{"compound": "BN (boron nitride)", "space_group": "#187", "system": "two-dimensional crystal, 4L", "method": "LDA", "remark": "doubtful", "ionization potential [eV]": 6.1}